{"compound": "gas-phase ion-pair formation e⁻ + SiH2=NH → SiH2⁺ + NH⁻ + e⁻", "system": "parent molecule: silanimine", "method": "B2GP-PLYP-D3(BJ)//ωB97X-D3(BJ)", "remark": "not checked against measurements", "thermochemical threshold energy at 0 K [eV]": 13.33}
{"compound": "Br atom elimination from FeBr2 upon gas-phase electron capture to leave the FeBr⁻ anion", "method": "CCSD(T)//ωB97X-D3(BJ)", "remark": "not checked against measurements", "thermochemical threshold energy at 0 K [eV]": 2.36}